DFT results

reaction NbCp(CO)4* → Nb(cyclo[CCHCHCHCH])(CO)4* + H* on Si-terminated NbSi2(10-12)
functional: harmonic transition-state theory on rev-vdW-DF2
remark: this method missed its lab check on barriers; the surface itself rearranges; the barrier may be far too high, as the path may not begin at the reactant's lowest pose; only an estimate, as no saddle converged
log10 of the forward rate constant in s⁻¹ at 200 °C: 4.7
log10 of the forward rate constant in s⁻¹ at 300 °C: 5.9
log10 of the forward rate constant in s⁻¹ at 400 °C: 6.7
log10 k$_b$ (s⁻¹ per site, unit coverages) at 300 °C: 3.9
log10 of the reactive sticking coefficient at 300 °C: -0.3

β-Ga2O3 (space group C2/m), N on O's site, charge 0, spin 1/2, on the O site with 3 Ga at a mean 1.87 Å, about Cs symmetry, nucleus: Ga with 6 O at 1.94 to 2.09 Å, 3.47 Å from the atom with the most spin
functional: PBEsol on HSE06 geometries
⁶⁹Ga quadrupole coupling constant: 9.83 MHz
spin-up minus spin-down electron count in the atom's Voronoi cell: -0.001 electrons

Sn(iPr)(NMe2)3 adsorbed on α-cristobalite SiO2(101) with 4.9 single silanols per nm², coverage 0.61 per nm², intact
functional: rev-vdW-DF2//r²SCAN+rVV10
remark: the same calculation in r2SCAN+rVV10 missed its lab check; at best metastable, as a reacted form is lower in r2SCAN+rVV10
adsorption energy (negative if bound): -1.05 eV

a-HfO$_2$ with a surface OH coverage of 6.7 per nm², reaction Hf(NMe2)4 → HfC8H24N4(H)* (in which the surface's O-H bond parts, with what it took from the surface in brackets; Hf(NMe2)4 = tetrakis(dimethylamido)hafnium) at a full inhibitor layer of acetylacetone (enol) (bound by Hacac + OH* → C5H7O2* + H2O; 3.3 per nm²), less one molecule per cell,, 1.19 nm² supercell
functional: ωB97M-V//r²SCAN+rVV10
remark: not checked against measurements; from a constrained structure, not a true saddle; one patch of a glass that a learned potential made; the top may be a constrained point on the way into the layer
apparent activation energy relative to the separated reactants: -0.45 eV
inhibitor-induced shift in transition-state energy (inhibited minus uninhibited surface, each at its best site): 2.19 eV

otherwise H-covered 4H-SiC(11-20), band of the umbrella of SiH3 bonded to C (mixed with the bend of SiH bonded to three C; one mode per cell) at the reacting site after the step SiH4(g) → SiH3* + H* (at two bonded surface atoms (bare Si and bare C)), 1.1 nm² cell
functional: rev-vdW-DF2
remark: the product may have lower forms
harmonic vibrational wavenumber ν̃: 951 cm^-1

amorphous In-Ga-Zn oxide (In:Ga:Zn = 2:1:2), In atom (with a share of the trapped electrons; neighbours O at 2.10, 2.12, 2.12 and 2.64 Å; nearest metal In at 2.88 Å; 3.46 Å from the defect) at an O vacancy holding one H (charge -1; as H on metal; the missing O was bonded to 2 In, 1 Ga and 1 Zn; nearest metals Zn at 1.9 Å, In at 2.0 Å, In at 2.5 Å, Ga at 2.6 Å and Zn at 3.2 Å)
functional: r2SCAN meta-GGA
remark: a learned potential made the glass; metals trap two of the electrons, and in HSE06 such forms are almost never as stable as charge +1
number of s electrons gained within the atom's sphere on introducing the defect: 0.12

Ge_Sn defect in a free-standing SnO monolayer
functional: dielectric-dependent range-separated hybrid r²SCAN
remark: the defect holds the carrier little better than the perfect sheet does; an unsure charge correction; such values missed their lab check
transition level ε(-/2-) measured from the VBM: 4.69 eV
transition level ε(-/2-) measured down from the CBM: 0.93 eV
ε(-1/-2) vs. vacuum: -2.36 eV

gas-phase dissociative ionization e⁻ + Al(dmae) → Al⁺ + dmae + 2 e⁻, dmae: 2-dimethylaminoethoxo
functional: r²SCAN-D4//ωB97X-D3(BJ)
remark: not checked against measurements
thermochemical onset at 0 K: 11.06 eV

the reaction CHNC(CH3)NC* + O* → CNC(CH3)NC* + OH* on Co(0001)
functional: rev-vdW-DF2
remark: this method missed its lab check
activation energy relative to the separately adsorbed reactants: 1.07 eV

(001)-oriented anatase TiO$_2$ after surface hydroxylation (4.7 × 10¹⁴ terminal OH groups/cm²), O atom (in C9H21O6Ti; bonded to C and Ti; accepting an H bond from O; one of 3 alike) of the adsorbed product of the step O-Ti(OiPr)3* + O3 → O-Ti(OiPr)2(OCMe2-OOOH)* (earlier: Ti(OiPr)4 binds at O-H and loses OiPr as iPrOH), adsorbate coverage of 0.78 per nm²
functional: HSE06 ΔSCF on r²SCAN+rVV10 geometries
remark: not checked against measurements; the real surface's full reconstruction is left out; the product may have lower forms
core-level O 1s binding-energy shift (relative to O bonded to C and Ti in gaseous Ti(OiPr)4): -0.29 eV

free-standing (211) slab of antipolar orthorhombic (Pbca) ZrO$_2$ with 2 cation layers, indices in the a, b, c = 10.1, 5.3, 5.1 Å setting, adsorbate-free
functional: r²SCAN+rVV10
remark: not checked against measurements; it may have no barrier to the lower form; only metastable; the k-mesh can miss a band edge
mean ionization potential (IP) of the top and bottom surfaces: 6.92 eV
electron affinity averaged over both surfaces: 2.94 eV
calculated E$_g$ (counting any surface states): 3.99 eV

single Hf atom on freestanding pristine monolayer 1H-MoS$_2$, adatom binding site, substrate supercell of 81 atoms
functional: HSE06+rVV10 on r²SCAN+rVV10 geometries
E$_{HOMO}$ − E$_{vac}$ (atom side): -4.63 eV
lowest unoccupied level relative to vacuum on the atom side: -3.91 eV